diamond-cubic Ge, Zn_Ge, q = -2; DFT (PBEsol) (remark: the host's gap nearly or wholly closes in this functional; sensitive to a small gap between the defect's levels); longitudinal force constant Φ_L(Zn–Ge) for the 4 Ge atoms nearest to Zn: 6.3 eV/Å²